Calculated properties

Compound  Space group  System  Theory  Static dielectric constant κ
PbSb2O6  P-31m  +1.5% uniaxial strain along [1-100]  GGA-PBEsol  16.4
rhombohedral In2 Mg1 O6 Si1  R3̄, #148  -  GGA-PBEsol  21.7